DFT results

Crystal & Case & Functional & Remark & net growth per cycle (GPC) of Rh at 100 °C [atoms/nm²] & net growth per cycle (GPC) of Rh at 200 °C [atoms/nm²] & net growth per cycle (GPC) of Rh at 300 °C [atoms/nm²] \\
\hline
RhCp(cod)/NH$_{3}$ thermal ALD process for Rh on Rh(211) & doses: 10 Pa for 2 s then 100 Pa for 10 s, with 5 s purges, cod: 1,5-cyclooctadiene & a mean-field microkinetic model on r²SCAN+rVV10//rev-vdW-DF2 (worse than guessing on published processes) & this model missed its lab check; every site acts as a step edge in the model; the precursor already loosens a ligand as it lands; the model has no sink for the precursor's carbon, so any that stays limits growth; the slab's lower magnetic state isn't used; no growth of Rh, with solid C favoured; that may be false, as this functional puts deposition too far uphill & 0.00 & 0.00 & 0.00 \\